Simulation summary

formula  symmetry  case  method  remark  result
Si2Ta  -  (0001) thin film, approximately 9 Å thick, with As on the outermost Si sites  DFT-PBEsol  -  average nearest-neighbor distance 2.594 angstrom; thickness excluding van der Waals radii 7.062 angstrom; nearest-neighbour separation between a substitutional atom and the host film 2.736 angstrom
TiSi2O6  C2/c  (001) surface, 5.0 Å film  DFT-PBEsol  -  EA 6.66 eV
rhombohedral S2W  -  freestanding sheet, 1 layer thick  r2SCAN+rVV10  -  direction-averaged hole mass mh (harmonic mean) 0.407 mₑ
cubic H3MgRb  -  neutral vacancy on the hydrogen sublattice, 40-atom supercell  DFT-PBEsol  -  calculated width of the largest electronic gap close to EF 1.699 eV; calculated electronic gap between occupied and empty levels 0.025 eV
(0001)-oriented GaN3Sr3 surface  No. 176  10.7-Å-thick slab  DFT-PBE  -  EA 2.63 eV
La4BiSb  I4mm  -  DFT-PBE  -  length of lattice vector a 4.686 angstrom; unit cell dimension c 18.39 angstrom; D_calc 7.288 g/cm^3; average nearest-neighbor distance 3.347 angstrom; minimum distance between any two atoms 3.314 angstrom
IPZn2  No. 160  -  DFT-HSE06  -  calculated width of the largest electronic gap close to EF 1.746 eV; calculated electronic gap between occupied and empty levels 1.746 eV
(10-10)-oriented Cu5W surface  No. 182  3.9-Å-thick slab  DFT-PBE  -  work function φ 4.08 eV
Pt2Mo-type VNi2  Immm  -  DFT-PBEsol  -  DOS within ~0.2 eV of EF 0.855 states/eV per atom; mean Fermi speed 3.479 10⁵ m/s
Ga3PAsSb  Imm2  (100) surface, 8.1 Å film  DFT (LDA)  -  average nearest-neighbor distance 2.406 angstrom; slab thickness between the outermost nuclei 6.646 angstrom; minimum distance between any two atoms 2.313 angstrom
strontianite (CO3Sr)  No. 62  (001) facet, 12.6-Å-thick slab  PBEsol+D3(BJ)  doubtful  calculated minimum vertical band gap 4.282 eV
In2PSb  No. 115  -  revPBE+D3(BJ)  -  calculated electronic band gap 0.00 eV
(100)-oriented C5Hf4Zr surface  No. 12  4.7-Å-thick slab  DFT-PBEsol  -  DOS within ~0.2 eV of EF 0.809 states/eV per atom
Ti2TaCo3  Cm  Nb substituting for Ta (11-fold site), 16.7% Nb  DFT-PBEsol  -  DOS within ~0.4 eV of EF 1.005 states/eV per atom
rock-salt FLi  -  sulfur substituting for fluorine, 1/16 substitution  DFT-PBE  doubtful: it includes the strain energy of another functional's geometry  substitutional energy 7.32 eV
Sb2SeTe2  P1  neutral Sb vacancy (site 6 of 6), 30-atom cell, from the pure elements  PBE+D3  doubtful: it includes the strain energy of another functional's geometry  formation enthalpy 1.16 eV